{"formula": "SnSi2Ge3", "sg": "I-4m2", "xc": "PBE", "remark": "doubtful: the gap is so narrow that the bands may be inverted", "electron effective mass [electron masses]": 0.13}
{"formula": "WTa", "sg": "Cmmm", "case": "uniaxial strain ∥ [001]: -0.75%", "xc": "EAM (force field)", "volume [Å³ per atom]": 17}
{"formula": "AgK5S3", "sg": "P-62m", "case": "+3% (0001) biaxial strain, out-of-plane dimension fixed", "xc": "PBEsol", "remark": "doubtful", "static dielectric constant": 11}
{"formula": "Ti3Pb", "sg": "P63/mmc", "xc": "r2SCAN", "lattice constant a [Å]": 5.955, "lattice constant c [Å]": 4.802, "density [g/cm³]": 7.899, "mean distance to the nearest neighbour [Å]": 2.914, "shortest distance from Ti to its first shell of neighbours [Å]": 2.892, "longest distance from Ti to its first shell of neighbours [Å]": 3.063}
{"formula": "Al3AsSb2", "sg": "P3m1", "xc": "PET-OMAD-S (machine-learned potential)", "elastic constant C44 [GPa]": 25.92}
{"formula": "rutile WO2", "sg": "P42/mnm", "experiment": "WO2 (P21/c): density 11 g/cm³", "xc": "PBE", "density [g/cm³]": 10.56, "mean distance to the nearest neighbour [Å]": 1.985, "lattice constant a [Å]": 5.008, "lattice constant c [Å]": 2.706, "mean distance from the W site to its 6 nearest neighbours [Å]": 2.037}
{"formula": "NaSnP", "sg": "P63mc", "case": "+2% biaxial strain in the (10-10) plane", "xc": "AM05", "electron effective mass [electron masses]": 0.27}
{"formula": "EuBaSi4As4", "sg": "P42mc", "xc": "PBE+U", "magnetic moment [μB per atom]": 0.0}
{"formula": "Li3Ga2FeS6", "case": "sheet", "xc": "PBEsol", "remark": "not the ground state", "electron affinity [eV]": 6.1}
{"formula": "SnSrS3", "sg": "Pnma", "case": "uniaxial strain ∥ [100]: +3%", "xc": "HSEsol", "theoretical band gap [eV]": 1.6}
{"formula": "ZnSiN2", "sg": "P3m1", "case": "+0.75% (0001) biaxial strain", "xc": "PBE", "lowest optical phonon at the zone centre (negative if imaginary) [cm⁻¹]": 165.2}
{"formula": "ZrHf2S2Se4", "case": "nanosheet", "xc": "LDA", "hole mass (harmonic mean over directions) [m_e]": 0.190}
{"formula": "ordered NbS1.5Se0.5", "sg": "P3m1", "xc": "PBE+D3(BJ)", "density [g/cm³]": 5.162, "mean distance to the nearest neighbour [Å]": 2.486, "lattice constant a [Å]": 3.332, "lattice constant c [Å]": 12.07, "mean distance from the Nb site to its 6 nearest neighbours [Å]": 2.498}
{"formula": "kesterite-type SnNiCu2S4", "case": "-1.5% (001) biaxial strain", "xc": "PBEsol", "volume [Å³ per atom]": 18}
{"formula": "ordered SnS0.2Se0.8", "sg": "Immm", "xc": "PET-MAD-S 1.6 (machine-learned potential)", "formation energy [eV per atom]": -0.4}
{"formula": "GaSBr", "case": "nanosheet", "xc": "PBE0@PBE", "electron affinity [eV]": 4.2}